DFT results

According to HSE06 hybrid DFT, SrGeOSe$_{2}$(100) (No. 19) (4.6 Å thick film) has a calculated bandgap energy of 3.39 eV. As measured, bulk SrGeOSe2 (orthorhombic, P212121) has a band gap of 3.16 eV.